Simulation summary

[rev-vdW-DF2] I in place of one Si atom 5.1 Å below the Si-terminated C49-TiSi2(021) surface, axes a < c < b (remark: the real surface would probably be partly covered by its own adatoms): vertical offset of I above the highest atoms of the clean substrate = -5.00 angstrom, I offset from the lattice site = 0.09 angstrom, nearest I–Ti separation = 2.68 angstrom, nearest I–Si separation = 2.75 angstrom, net charge on iodine (Bader partitioning) = -0.56 e, maximum relaxation distance of any host atom = 0.33 angstrom
[rev-vdW-DF2] I substituting for one Si atom in the outermost atomic layer of Si-terminated Mo3Si(110): vertical offset of I above the highest atoms of the clean substrate = 0.63 angstrom, I offset from the lattice site = 0.65 angstrom, nearest I–Mo separation = 2.91 angstrom, net charge on iodine (Bader partitioning) = -0.37 e, maximum relaxation distance of any host atom = 0.10 angstrom
[rev-vdW-DF2] iodine incorporated at one Al lattice site 5.7 Å beneath the NiAl(100) surface (Al-terminated): vertical offset of I above the highest atoms of the clean substrate = -5.62 angstrom, I offset from the lattice site = 0.11 angstrom, nearest I–Ni separation = 2.63 angstrom, nearest I–Al separation = 2.97 angstrom, net charge on iodine (Bader partitioning) = -0.29 e, maximum relaxation distance of any host atom = 0.25 angstrom
[rev-vdW-DF2] I in place of one Si atom in the top plane of the Si-terminated NiSi2(111) surface, I relaxes off the site: vertical offset of I above the highest atoms of the clean substrate = 1.11 angstrom, I offset from the lattice site = 1.11 angstrom, nearest I–Ni separation = 2.84 angstrom, nearest I–Si separation = 3.42 angstrom, net charge on iodine (Bader partitioning) = -0.22 e, maximum relaxation distance of any host atom = 0.10 angstrom